Calculated properties

Compound; Case; Method; WBI of the Si–N bond to the leaving group; Intrinsic atomic orbital (IAO) charge on the Si center [e]; IAO atomic charge on the departing N atom [e]
third saddle point on the path by which H3PO4 cleaves the Si–N bond of the silicon nitride model compound SiF3-N(SiH3)2 in water; "2 further explicit waters, etchant at 1 mol/L, associative path; at this point: 2 H transfers"; ωB97M-V/SMD//B3LYP-D4; 0.62; 1.97; -1.26